First-principles data

amorphous HfO2 surface with an OH density of 6.7 nm⁻², reaction O-H* + HfCp2Me2 → O-Hf(C5H5)Me2* + CpH (HfCp2Me2 = bis(cyclopentadienyl)dimethylhafnium) at a full inhibitor layer of aniline (bound by aniline + OH* → C6H6N* + H2O; 4.2 per nm²), 1.19 nm² surface unit cell, gas-phase pressure of 10 Pa | transition-state theory on r2SCAN+rVV10 (remark: not checked against measurements; from a constrained structure, not a true saddle; one patch of a glass that a learned potential made; with estimated vibrations) | log10 of the prefactor of the reaction from the adsorbed state in s⁻¹ at 250 °C 11.3 | base-10 logarithm of the unimolecular rate constant from the adsorbed state in s⁻¹ at 250 °C -46.7
dissociative electron ionisation of an isolated SrI2 molecule giving neutral SrI, I⁺ and 2 outgoing electrons | PBE0-D3(BJ)//ωB97X-D3(BJ) (remark: not checked against measurements) | thermochemical threshold at 0 K 13.98 eV
one Li atom on free-standing monolayer 1H-MoTe2 with one Te vacancy in the upper face | RPBE on r2SCAN+rVV10 geometries (remark: not checked against measurements) | through-layer migration barrier for an atom landing on the upper face, relative to its landing site 2.50 eV | E_b(bottom→top) through the sheet, referenced to the landing site 1.82 eV
amorphous In-Ga oxide (In:Ga = 3:1), O atom (bonded to 2 In and 1 Ga; to 3 In without the defect; 3.22 Å from the defect) at an O vacancy holding one H (charge -1; as H on metal; the missing O was bonded to 3 In and 1 Ga; nearest metals In at 2.0 Å, Ga at 2.1 Å, In at 2.5 Å, In at 3.3 Å and In at 3.6 Å) | LAK on r2SCAN geometries (remark: such values missed their lab check; a learned potential made the glass; it may ionize in a larger cell; metals trap two of the electrons, and in HSE06 such forms are almost never as stable as charge +1; includes a lasting rearrangement of the glass) | ¹⁷O C_Q 4.11 MHz
O_i in a melt-quenched a-InGaZnO4 model, dT/dt = -3 K/ps during the quench, at a site where it rests at charge 0 as a peroxide ion, with O bonded to Ga at 2.04 Å, Zn at 2.13 Å, In at 2.27 Å, and O bonded to In at 2.16 Å, In at 2.20 Å | HSE06 (remark: a learned potential made the glass; not checked against measurements, and a related check on crystals missed; a single hole may be bound too weakly; one site in one model) | (-1/-2) double acceptor level below the conduction band 1.33 eV | (-1/-2) double acceptor level above the valence band 1.15 eV
isomerization of the cyclic adsorbate cyclo[CCCH(O)CHCHCH]* to ring-opened CHCHCHCCCHO* on Ru(10-11) | harmonic transition-state theory on optB88-vdW//rev-vdW-DF2 (remark: the same calculation in rev-vdW-DF2 missed its lab check on barriers) | decadic logarithm of the forward rate coefficient in s⁻¹ at 200 °C 5.8 | decadic logarithm of the forward rate coefficient in s⁻¹ at 300 °C 7.2 | decadic logarithm of the forward rate coefficient in s⁻¹ at 400 °C 8.2 | base-10 logarithm of the reverse reaction rate constant in s⁻¹ at 300 °C -0.3
fluorine at the [1-10] tilt Σ11 (113) symmetric coincidence-site-lattice grain boundary in FCC Ir, on an Ir site at a distance of 1.6 Å from the grain boundary plane, 1 solute atom per 0.86 nm² of boundary | r²SCAN (remark: this method missed its lab check) | segregation energy from substitutional solution in bulk iridium (negative when the solute is bound) -0.19 eV
MoO(OH)Br2* → MoO2Br2* + H* on the Si-terminated tetragonal MoSi2(112) surface | rev-vdW-DF2 (remark: the surface itself rearranges; the saddle is mainly another motion than the bond's breaking; further bonds break past the saddle) | length of the breaking O-H bond in the transition state 2.51 Å | rigid-slab imaginary frequency at the first-order saddle point, given as a positive number 192 1/cm | net adsorbate charge at the transition state from Bader analysis -2.51 e | ΔZPE‡ (forward) -0.19 eV